Calculated properties

compound; case; functional; remark; infrared band strength per cell for out-of-plane polarisation [km/mol]
TiN(111), with a full layer of O in the places of the next N, and H on one O in three; "band of the O-H stretch of hydrogen-bonded OH bonded to three Ti (the higher in wavenumber of 2 such; one mode per cell) at the reacting site after the step O-H* + MoO2Cl2 → O-MoO2Cl* + HCl, 0.9 nm² cell"; r2SCAN+rVV10; "not checked against measurements; an idealized termination; the product may have lower forms"; 9.1